- BiP3Se2Te4 (Imm2): r²SCAN density of states within about 0.2 eV of the Fermi level 0.459 states/eV per atom
- InO₄P (#152), shear strain of +1.5% between the [11̄00] and [112̄0] directions: SevenNet-l3i5 (machine-learned potential) energy relative to the unstrained cell 0.100 meV/atom, shear stress 0.142 GPa
- TaW3C2 (P63/mmc): r²SCAN density of states within about 0.4 eV of the Fermi level 0.600 states/eV per atom
- AsGa₄PSb₂ (#6), [100] axis strained uniaxially by -1.2%: GGA-PBEsol energy relative to the unstrained cell 0.757 meV/atom, uniaxial stress, positive in tension -0.792 GPa
- ordered W₀.₂₅Mo₀.₇₅O₃, 2D slab, in-plane εxx = εyy = -2%: GLLB-SC mean electron effective mass 0.51 m_e
- ordered Ge₀.₅Sn₀.₅O (#99): rev-vdW-DF2 lowest optical phonon at the zone centre (negative if imaginary) 70.31 cm⁻¹
- Ba₂NbO₆Zr (#225): GGA-PBEsol bulk modulus 171 GPa
- Ta6GaAl (Pm-3): GGA-PBEsol formation energy -0.11 eV/atom